Calculated properties

Compound	Symmetry	Case	Functional	Energy per atom referenced to form 1 in space group P63mc [meV atom⁻¹]
wurtzite ZnS	P63mc, hexagonal	hexagonal wurtzite as starting point	PBEsol	1.98
6H-SiC	-	initial symmetry P63mc, configuration 2	SevenNet-l3i5+D3(BJ) (machine-learned potential)	-1.14